[SevenNet-l3i5 (machine-learned potential)] tetragonal WTiBa2O6 (P4/mmm, #123): Voigt–Reuss–Hill shear modulus = 70.58 GPa, Young's modulus E in the Hill approximation = 183.9 GPa, stiffness matrix element C11 = 248.6 GPa, stiffness matrix element C12 = 115.6 GPa, stiffness matrix element C13 = 102.5 GPa, stiffness matrix element C33 = 262.4 GPa
[MACE-MPA-0 (machine-learned potential)] Sr2HfNbO6 (P4/mmm): Voigt–Reuss–Hill shear modulus = 82.76 GPa, Young's modulus E in the Hill approximation = 212.2 GPa, Poisson's ratio (Voigt–Reuss–Hill average) = 0.282, v_L (polycrystal) = 6.490 km s⁻¹, polycrystalline transverse sound velocity = 3.577 km s⁻¹, Debye temperature from elastic constants = 493.3 K
[PET-OMat-S (machine-learned potential)] orthorhombic NiTiSi4 (F222, #22): Voigt–Reuss–Hill shear modulus = 38.83 GPa, Young's modulus E in the Hill approximation = 106.3 GPa
[MACE-MPA-0 (machine-learned potential)] rhombohedral Nb2LiKO6 (R3, #146): Voigt–Reuss–Hill shear modulus = 28.46 GPa, Young's modulus E in the Hill approximation = 71.88 GPa
[PBE] orthorhombic LaRbOSe (Pmm2, #25): Voigt–Reuss–Hill shear modulus = 11.61 GPa, Young's modulus E in the Hill approximation = 30.81 GPa, Poisson's ratio (Voigt–Reuss–Hill average) = 0.327, v_L (polycrystal) = 3.319 km s⁻¹, polycrystalline transverse sound velocity = 1.683 km s⁻¹
[PBEsol] zinc-blende CdTe (F-43m): Voigt–Reuss–Hill shear modulus = 14.03 GPa, Young's modulus E in the Hill approximation = 37.83 GPa, stiffness matrix element C11 = 52.74 GPa, stiffness matrix element C12 = 35.77 GPa, stiffness matrix element C44 = 19.66 GPa [measured: shear modulus 14.2 GPa, Young's modulus 36.5 GPa (polycrystal, 298 K, hot-pressed Irtran), C11 56.2 GPa (zinc blende, 77 K), C12 36.81 GPa (zincblende, 298 K), C44 19.57 GPa (cubic, single crystal, 77 K, constant electric field)]
[LDA] 2H-WSe2 (P6_3/mmc, #194): Voigt–Reuss–Hill shear modulus = 43.32 GPa, Young's modulus E in the Hill approximation = 103.0 GPa, stiffness matrix element C11 = 212.2 GPa, stiffness matrix element C12 = 41.08 GPa, stiffness matrix element C13 = 12.54 GPa [measured: WSe2 (P63/mmc): Young's modulus 258.6 GPa (monolayer)]
[PET-OMAD-S (machine-learned potential)] monoclinic SnGeSiN4 (Cm, #8): Voigt–Reuss–Hill shear modulus = 157.4 GPa, Young's modulus E in the Hill approximation = 384.7 GPa